Calculated properties

Calculations on a neutral Cd-on-Hg antisite in HgCdSTe (R3m) (28-atom cell, from the pure elements) with N12 yield an E_form of -0.76 eV.
With r2SCAN, we obtain for neutral antisite scandium on the gallium sublattice (ScGa) (next to 5 Fe, 5 Ga and 2 Sc) in ScFe5Ga7 (Cm) (26-atom cell, chemical potentials of the pure elements) an E_form of 0.35 eV.
With MS1, we obtain for the neutral oxygen vacancy (VO) in FrHO (Cmc2_1) (36-atom cell, chemical potentials of the pure elements) (remark: doubtful: it includes the strain energy of another functional's geometry) an E_form of 3.56 eV.
Calculations on a neutral Ir vacancy (site 3 of 3) in Ti4Ir3 (P-1) (28-atom cell, Ti-rich) with r2SCAN yield an E_form of 0.27 eV.